Q: What does LDA give for SnMo3S2Te6 (P3m1)?
A: The DOS within ~0.4 eV of EF is 0.267 states/eV per atom.

Q: What does LDA give for wurtzite AlP (P63mc)?
A: The volume per atom is 20.2 A^3/atom.

Q: What does HSE06 give for Zr4InGaC2 (R-3m)?
A: The calculated band-gap energy is 0.00 eV.

Q: What does revTPSS give for trigonal C5 Mo2 Si2 Ti1 (P3m1, No. 156)?
A: The calculated band-gap energy is 0.00 eV.

Q: What does rMS-RPBEl give for cubic Fe4 Nb1 V1 (F-43m, No. 216) (constrained to the VReFe4 lattice) (remark: doubtful)?
A: The DOS within ~0.2 eV of EF is 1.043 states/eV per atom, the spin polarization near the Fermi level is -11.87 % and the maximum local spin moment is 1.604 Bohr magnetons.

Q: What does PBEsol give for tetragonal Ba1 O6 Ta4 (P4/mmm, No. 123)?
A: The DOS within ~0.4 eV of EF is 0.208 states/eV per atom, the G_Hill is 132.3 GPa, the isotropic Young's modulus in the Voigt–Reuss–Hill (VRH) scheme is 330.9 GPa, the second-order elastic constant C11 is 504.7 GPa, the second-order elastic constant C12 is 105.2 GPa and the second-order elastic constant C13 is 114.1 GPa.

Task: estimate the HSE06 result for monoclinic C8 Cr3 Hf2 Ta3 (P2/m, No. 10) (uniaxial strain ε = +1.5% along [001]).
Answer: magnetic moment per atom 0.46 μB per atom

Task: estimate the PBEsol result for orthorhombic Ir2 Ta1 (Pnma, No. 62).
Answer: compression modulus 325 GPa

Q: What does LDA give for trigonal S1 Se3 Sn3 Te2 (P3m1, No. 156) (0% unlike-species pairs, P3m1 ordering) (remark: doubtful: it includes the strain energy of another functional's geometry)?
A: The total energy minus that of the P3m1 configuration in which 25% of pairs are unlike is 0.433 meV atom⁻¹.

Task: estimate the HSE06+D3 result for monoclinic As2 C2 F12 N2 Te4 (P21/c, No. 14).
Answer: calculated band-gap energy 2.21 eV

Task: estimate the r2SCAN result for orthorhombic Ag6 Hf1 Mg3 Ti2 (Cmmm, No. 65) (uniaxial strain ε = +2% along [100]).
Answer: distance from Mg to its farthest first-shell neighbor 3.121 angstrom and mean ε_trans -0.684 %

Q: What does LDA give for hexagonal C2 Si1 Sn1 Ti4 (P-6m2, No. 187) (uniaxial strain ε = -0.5% along [11-20])?
A: The DOS within ~0.2 eV of EF is 0.413 states/eV per atom.